{"formula": "monoclinic ZrO2", "sg": "P21/c", "case": "Mg on Zr's site next to a vacancy of O, charge -1, spin 1/2, on the O site with 3 Zr at a mean 2.09 Å, about C1 symmetry, nucleus: Zr with 6 O at 2.04 to 2.26 Å, with the most spin", "xc": "PBEsol on HSE06 geometries", "remark": "hardly checked against measurements for such a metal; much of the isotropic part may be the PAW potential's error; the isotropic part is numerically unsure by about 3 MHz; the orbital term is left out, and may be large; the isotropic part lacks core polarization", "⁹¹Zr isotropic hyperfine coupling constant [MHz]": -100}